Calculated properties

[DFT (PBEsol)] CsRbK4I6 (C2/m): heat of formation = -1.6 eV/atom
[r2SCAN+D3(BJ)] Cd2SO4 (P2/c): heat of formation = -1.3 eV/atom
[SevenNet-l3i5 (machine-learned potential)] Lu2NO (Fd-3m): heat of formation = -2.5 eV/atom
[rVV10] C8H6CrSe4 (P-1): heat of formation = 0.4 eV/atom